Calculated properties

Crystal, Symmetry, Theory, Result, experiment
RbBaUO4, I4mm, r2SCAN+U shifted to the HSE06 gap, index of refraction at 589 nm for light polarized perpendicular to the c-axis 1.90; refractive index along the c axis at 589 nm 1.99, -
RaVSi2O7, I4/mmm, r2SCAN+U shifted to the HSE06 gap, index of refraction at 589 nm for light polarized perpendicular to the c-axis 1.73; refractive index along the c axis at 589 nm 1.86, -
La6IrCl11, C2/m, r2SCAN+rVV10 shifted to the HSE06 gap, "refractive index along the c axis at 589 nm 1.52; real part of the refractive index for E ∥ b at 589 nm 2.27; RI (589 nm, ⊥ bc plane) 2.39", -
NaHg2MnCl8, P-1, r2SCAN+U+rVV10 shifted to the HSE06 gap, refractive index n at 42° from [010] (λ = 589 nm) 1.98; refractive index at 589 nm at 31° to the c axis 2.18; real part of the refractive index at 589 nm with the electric field 28° off the a axis 2.25, -
SrEu2Ti2O7, I4/mmm, r2SCAN shifted to the HSE06 gap, index of refraction at 589 nm for light polarized perpendicular to the c-axis 1.29; refractive index along the c axis at 589 nm 1.79, -
MgMnTeO6, P312, r2SCAN+U shifted to the HSE06 gap, index of refraction at 589 nm for light polarized perpendicular to the c-axis 2.21; refractive index along the c axis at 589 nm 2.00, -
Ag2PtF6, P42/mnm, r2SCAN shifted to the HSE06 gap, index of refraction at 589 nm for light polarized perpendicular to the c-axis 1.96; refractive index along the c axis at 589 nm 1.92, -
Cs4MgCl6, R-3c, r2SCAN+rVV10 shifted to the HSE06 gap, index of refraction at 589 nm for light polarized perpendicular to the c-axis 1.64; refractive index along the c axis at 589 nm 1.65, -
Sr3GeP4, Pnma, r2SCAN+rVV10 shifted to the HSE06 gap, refractive index na at 589 nm 4.01; real part of the refractive index for E ∥ b at 589 nm 2.83; refractive index along the c axis at 589 nm 3.84, -
BaLu2CoO5, Pnma, r2SCAN+U shifted to the HSE06 gap, refractive index na at 589 nm 2.10; real part of the refractive index for E ∥ b at 589 nm 2.06; refractive index along the c axis at 589 nm 2.09, -
Mn2SiO4, Pnma, r2SCAN+U shifted to the HSE06 gap, refractive index na at 589 nm 1.79; real part of the refractive index for E ∥ b at 589 nm 1.81; refractive index along the c axis at 589 nm 1.81, "refractive index = 1.786 (tephroite, at 589 nm)"
CsH3As4O12, P1, r2SCAN shifted to the HSE06 gap, real part of the refractive index at 589 nm with the electric field 35° off the a axis 1.67; refractive index at 589 nm at 18° to the c axis 1.69; refractive index n at 40° from [010] (λ = 589 nm) 1.71, -
BaGa2Te4, P4/nbm, r2SCAN+rVV10 shifted to the HSE06 gap, index of refraction at 589 nm for light polarized perpendicular to the c-axis 3.11; refractive index along the c axis at 589 nm 3.47, -
TlAgF5, Immm, r2SCAN shifted to the HSE06 gap, refractive index na at 589 nm 1.97; real part of the refractive index for E ∥ b at 589 nm 1.73; refractive index along the c axis at 589 nm 2.10, -
BeMnSi2O6, C2/c, r2SCAN+U shifted to the HSE06 gap, real part of the refractive index at 589 nm with the electric field 13° off the a axis 1.66; real part of the refractive index for E ∥ b at 589 nm 1.66; refractive index at 589 nm at 11° to the c axis 1.68, -
BaAgNbSe4, P21/m, r2SCAN+rVV10 shifted to the HSE06 gap, refractive index at 589 nm at 34° to the c axis 3.05; real part of the refractive index for E ∥ b at 589 nm 3.11; real part of the refractive index at 589 nm with the electric field 49° off the a axis 3.37, -